DFT results

| Formula | Case | Theory | Ground-state Bader charge of Mo [e] | Bader charge of Mo with the core hole (hole charge included) [e] |
|---|---|---|---|---|
| bare Mo(110) surface | surface Mo atom (bonded to 10 Mo, and to C of the adsorbate; 0.1 Å above the adsorbate-free surface's top heavy atom) beside intact adsorbed 1,3-dimethylimidazol-2-ylidene, at a coverage of 0.89/nm² | r²SCAN on r²SCAN+rVV10 geometries | 0.29 | -0.18 |